Calculated properties

- CaAl4O7 (C2/c), element: Al: r2SCAN-L change of ²⁷Al's mean shielding with volume 0.88 ppm per %, largest span of ²⁷Al's shielding 58 ppm